According to r2SCAN, Cu substituting for Al in Ti3Al (P63/mmc) (1 in 12) (remark: doubtful: the moment doesn't fit the electron count, so bands are partly filled on this k-mesh) has a net spin magnetic moment per cell of 3.022 μ_B and a maximum atom-resolved spin moment of 0.686 μ_B.
At the r²SCAN+rVV10 level, N substituting for O (site 1 of 4) in CuO$_7$P$_2$Zn (C2) (substitution level 1/28) shows a net spin magnetic moment per cell of 5 μ_B and a maximum atom-resolved spin moment of 0.755 μ_B.
At the PBEsol level, Ca substituting for Na (next to 4 F and 2 H) in F$_3$HNa$_4$ (Pm$\bar{3}$m) (substitution level 1/16) (remark: doubtful) shows a net spin magnetic moment per cell of 0.312 μ_B and a maximum atom-resolved spin moment of 0.006 μ_B.
At the r²SCAN+rVV10 level, Br substituting for S (next to 1 Pb, 3 Rb and 2 Th) in PbRb$_2$S$_4$Th (P2/m) (12.5% Br doping) shows a net spin magnetic moment per cell of 1 μ_B and a maximum atom-resolved spin moment of 0.200 μ_B.
At the r²SCAN+SOC level, a neutral In vacancy in YInAl2N4 (I-4) (40-atom cell) shows a net spin magnetic moment per cell of 3 μ_B, a maximum atom-resolved spin moment of 0.430 μ_B and a maximum absolute local orbital moment of 0.000 μ_B.
At the PBEsol level, a neutral Li vacancy in LiBaBi (P63/mmc) (24-atom cell) (remark: doubtful) shows a net spin magnetic moment per cell of 0.246 μ_B and a maximum atom-resolved spin moment of 0.020 μ_B.
At the SOGGA level, Cl substituting for S (site 2 of 10) in CuInS$_5$Zn$_3$ (P1) (10% Cl doping) (remark: doubtful: the moment doesn't fit the electron count, so bands are partly filled on this k-mesh) shows a net spin magnetic moment per cell of 0.775 μ_B and a maximum atom-resolved spin moment of 0.208 μ_B.
At the BEEF-vdW level, Sb substituting for Zn (site 5 of 5) in Mg3Zn5S5Te3 (P3m1) (1 in 15) shows a net spin magnetic moment per cell of 0.984 μ_B and a maximum atom-resolved spin moment of 0.218 μ_B.
According to HISS, a neutral Co interstitial in B$_2$CoN$_2$NiY$_2$ (P$\bar{4}$m2) (32-atom host supercell) has a net spin magnetic moment per cell of 4.862 μ_B and a maximum atom-resolved spin moment of 1.422 μ_B.
According to r2SCAN, Hf substituting for Ta (site 2 of 2) in β-bismuth tantalate (substitution level 1/4) has a net spin magnetic moment per cell of 1 μ_B and a maximum atom-resolved spin moment of 0.210 μ_B.
At the PBEsol level, Ti substituting for Ca (11-fold site) in Ca$_3$OSi (Imma) (8.33% Ti doping) (remark: doubtful: the moment doesn't fit the electron count, so bands are partly filled on this k-mesh) shows a net spin magnetic moment per cell of 1.667 μ_B and a maximum atom-resolved spin moment of 0.814 μ_B.
At the HSE06 level, Lu substituting for Ru in tetragonal perovskite SRO (I4/mcm) (substitution level 1/8) shows a net spin magnetic moment per cell of 15 μ_B and a maximum atom-resolved spin moment of 1.605 μ_B.
At the r²SCAN+D3(BJ)-ATM level, a neutral H vacancy in RbGaBiH (P3m1) (36-atom cell) (remark: doubtful: the moment doesn't fit the electron count, so bands are partly filled on this k-mesh) shows a net spin magnetic moment per cell of 0.750 μ_B and a maximum atom-resolved spin moment of 0.149 μ_B.
At the HSE06 level, Nb substituting for Zn in chalcopyrite-type zinc germanium phosphide (substitution level 1/8) (remark: doubtful) shows a net spin magnetic moment per cell of 1 μ_B.
According to r²SCAN+D3(BJ)-ATM, Ta substituting for Ga in wurtzite GaAs (P63mc) (1 in 24) has a net spin magnetic moment per cell of 2 μ_B and a maximum atom-resolved spin moment of 1.049 μ_B.
According to HSE12s, Br substituting for F (2-fold site) in Ag$_3$F$_7$Fe (Cmmm) (14.3% Br doping) (remark: not the ground state) has a net spin magnetic moment per cell of 4 μ_B and a maximum atom-resolved spin moment of 4.243 μ_B.